Computed values

cubic diamond (carbon), Ga_C, charge 0, spin 1/2, about C3v symmetry, nucleus: C with 4 C at 1.52 to 1.56 Å, 4.17 Å from the atom with the most spin, mean of 3 alike | r2SCAN on HSE06 geometries (remark: in a test radical the isotropic part was over 25% off the all-electron value) | isotropic ¹³C hyperfine coupling constant 3.14 MHz | b(¹³C) (where A∥ = a + 2b) 2.59 MHz
4H-carborundum, (C_Si–F_C) defect complex, 4H polytype, charge +2, spin 1/2, on the hexagonal site of Si and the quasi-cubic site of C, about Cs symmetry, nucleus: C with 1 C at 1.56 Å and 3 Si at 1.92 to 1.94 Å, 1.56 Å from the atom with the most spin, mean of 2 alike | HSE06 hybrid DFT | isotropic ¹³C hyperfine coupling constant -22.0 MHz | b(¹³C) (where A∥ = a + 2b) 1.81 MHz | Voronoi spin population of the atom 0.016 electrons | s-orbital spin population in the atom's PAW sphere -0.004 electrons | p contribution to the site's PAW-sphere spin magnetisation -0.007 electrons